First-principles data

r2SCAN+rVV10 predicts that BaGe4O9 (P321) has a mass density of 5.16 g/cm³, a formation energy with respect to competing phases of -15 meV/atom and a crystal binding energy relative to isolated atoms of 5.30 eV atom⁻¹. When BaGe4O9 (hexagonal) is measured, the density is 5.09 g/cm³.
r²SCAN predicts that the (10-1) facet of Zr2PtSi2 (zirconium platinum silicide) (C2/m, monoclinic) has a γ_surf of 2.03 J m-2.